First-principles data

gas-phase reaction e + AsO$_2$Br → AsO$_2$ + Br⁺ + 2e
functional: r2SCAN-D4//ωB97X-D3(BJ)
remark: not checked against measurements
thermochemical threshold energy at 0 K: 13.92 eV

dissociative ionization of gaseous MgI(OH) by electron impact to give MgI + OH⁺ + 2 e⁻
functional: CCSD(T)//ωB97X-D3(BJ)
remark: not checked against measurements
thermochemical threshold energy at 0 K: 17.61 eV

gas-phase ion-pair formation e⁻ + SiH(OMe)3 → SiH(OMe)2⁺ + OCH3⁻ + e⁻
functional: r2SCAN-D4//ωB97X-D3(BJ)
remark: not checked against measurements
thermochemical threshold energy at 0 K: 9.97 eV

gas-phase dissociative electron attachment e⁻ + RhCp(CO)(py) → Rh(CO)(py)⁻ (rearranged) + Cp, py: pyridine
functional: r2SCAN-D4//ωB97X-D3(BJ)
remark: not checked against measurements
thermochemical threshold energy at 0 K: 1.45 eV

gas-phase dissociative electron attachment e⁻ + TiF4(PMe3) → TiF3(PMe3)⁻ + F
functional: PBE0-D3(BJ)//ωB97X-D3(BJ)
remark: not checked against measurements
thermochemical threshold energy at 0 K: 4.92 eV

F⁻ + NbFCl⁺ ion-pair channel of gas-phase NbF$_2$Cl under electron impact
functional: r2SCAN-D4//ωB97X-D3(BJ)
remark: not checked against measurements
thermochemical threshold energy at 0 K: 10.80 eV

reaction Ni(O)H(g) + e⁻ → NiH⁻(g) + O(g)
functional: B2GP-PLYP-D3(BJ)//ωB97X-D3(BJ)
remark: not checked against measurements; a ground state's spin is unsure
thermochemical threshold energy at 0 K: 2.74 eV

gas-phase ion-pair formation e⁻ + AlMe(O2CH) → AlMe⁺ + O2CH⁻ + e⁻
functional: B2GP-PLYP-D3(BJ)//ωB97X-D3(BJ)
remark: not checked against measurements
thermochemical threshold energy at 0 K: 8.42 eV

the gas-phase ion-pair formation e⁻ + MoO2ClI → MoO2Cl⁺ + I⁻ + e⁻
functional: ωB97M-V//ωB97X-D3(BJ)
remark: not checked against measurements
thermochemical threshold energy at 0 K: 9.15 eV

gas-phase dissociative electron attachment e⁻ + Ti(NH2)(NMe2) → Ti(NMe2) + NH2⁻
functional: CCSD(T)//ωB97X-D3(BJ)
remark: not checked against measurements; a structure keeps a stray imaginary mode; a ground state's spin is unsure
thermochemical threshold energy at 0 K: 3.52 eV

gas-phase ion-pair formation e⁻ + BMeF → BF⁺ + CH3⁻ + e⁻
functional: ωB97M-V//ωB97X-D3(BJ)
remark: not checked against measurements
thermochemical threshold energy at 0 K: 13.08 eV

gas-phase reaction e + SiF$_2$(OH) → SiF(OH) + F⁺ + 2e
functional: B2GP-PLYP-D3(BJ)//ωB97X-D3(BJ)
remark: not checked against measurements
thermochemical threshold energy at 0 K: 21.89 eV

F⁻ + C$_6$F$_5$⁺ ion-pair channel of gas-phase C$_6$F$_6$ under electron impact, parent molecule: hexafluorobenzene
functional: ωB97M-V//ωB97X-D3(BJ)
remark: not checked against measurements; a ground state's spin is unsure; spin-contaminated
thermochemical threshold energy at 0 K: 11.60 eV

La⁻ + S channel of DEA to gaseous LaS
functional: ωB97M-V//ωB97X-D3(BJ)
remark: not checked against measurements; an atom's spin-orbit lowering may be too small
thermochemical threshold energy at 0 K: 5.39 eV

gas-phase dissociative ionization e⁻ + InMe3(NHMe2) → InMe2(NHMe2) + CH3⁺ + 2 e⁻
functional: ωB97M-V//ωB97X-D3(BJ)
remark: not checked against measurements
thermochemical threshold energy at 0 K: 12.62 eV

electron-induced dipolar dissociation (DD) of an isolated CoH molecule into Co⁺ and H⁻
functional: r2SCAN-D4//ωB97X-D3(BJ)
remark: not checked against measurements
thermochemical threshold energy at 0 K: 9.91 eV